DFT (r2SCAN) gives BaAu2(SO4)4 in C2/m a linear strain along a (%) per 1% increase in volume of 0.63, a percentage b-axis strain at 1% volumetric strain of 0.06 and a Δc/c (%) per 1% ΔV/V of 0.58.

DFT (r2SCAN) predicts that SrIn2 in P63/mmc has a linear strain along a (%) per 1% increase in volume of 0.25 and a Δc/c (%) per 1% ΔV/V of 0.49.

DFT (r2SCAN) gives hcp Ru a linear strain along a (%) per 1% increase in volume of 0.35 and a Δc/c (%) per 1% ΔV/V of 0.30.

DFT (r2SCAN) predicts that PrIr2Ge2 in P4/nmm has a linear strain along a (%) per 1% increase in volume of 0.35 and a Δc/c (%) per 1% ΔV/V of 0.31.